Simulation summary

r2SCAN+rVV10 run on OH-terminated α-cristobalite SiO₂(101) with 4.9 OH nm⁻² as single silanols, reaction O-Ta(NMe2)4* → O-TaH(NMe2)3* + MeN=CH2 (β-hydride elimination; following O-H* + Ta(NMe2)5 → O-Ta(NMe2)4* + HNMe2; the grafted Ta is bonded to one O of the surface), calculated in a cell of 1.63 square nanometers finished: d_Ta–H (newly formed bond, final state) = 1.76 angstrom